formula & symmetry & case & functional & remark & result \\
\hline
bare Pd(111) surface & - & surface Pd atom (bonded to 9 Pd, and to Si of the adsorbate; level with the adsorbate-free surface's top heavy atom) beside the adsorbed product of the step SiH4 → SiH3* + H*, surface concentration Γ = 0.95 nm⁻² & r2SCAN on r2SCAN+rVV10 geometries & the product may have lower forms & ground-state Bader charge of Pd -0.38 e; net Bader charge of the core-ionized palladium atom, core-hole charge included -0.11 e \\
tetragonal Mo2N & I4_1/amd, tetragonal & Pd incorporated on the N sublattice & DFT (r2SCAN) & - & Pd Bader charge -0.99 e; atomic magnetic moment of palladium 0 μ_B; Ω_rel 17.0 Å3; nearest Pd–Mo separation 2.32 Å; nearest Pd–N separation 2.82 Å \\
tetragonal Nb4N3 & I4/mmm, tetragonal & interstitial Pd & DFT (r2SCAN) & - & Pd Bader charge -1.12 e; atomic magnetic moment of palladium 0 μ_B; Ω_rel 15.5 Å3; nearest Pd–Nb separation 2.40 Å; nearest Pd–N separation 3.08 Å \\
cubic WN & Pm-3m, cubic & Pd_i migration & DFT (r2SCAN) & - & q_Bader(Pd) at the transition state -0.63 e; local magnetic moment on Pd in the transition state 0 μ_B; relaxation volume at the saddle point 18.3 Å3; d_min(Pd-W) at the TS 2.37 Å; d_min(Pd-N) at the TS 2.91 Å \\